Compound; Space group; System; Functional; net magnetization [Bohr magnetons per atom]
SnCuMn₂S₄; I4̄2m; on the lattice of Mn2AgSnS4; DFT (r2SCAN); 0.00
NiPtCo₂Si₄; Amm2; -; DFT (r2SCAN); 0.12